Computed values

formula, symmetry, method, average hole effective mass [m_0], electron density-of-states effective mass [m_0], electron effective mass in the lightest direction [m_0], effective electron mass mn* in the direction of largest mass [m_0], CB to CB+1 separation ΔE at the CBM k-point [eV], "m*_DOS,h [m_0]"
BN, "P-6m2, No. 187", "a calculation of effective masses (r²SCAN on HSE06's structure, without spin-orbit coupling)", 0.97, 0.69, 0.40, 0.91, 5.00, 2.35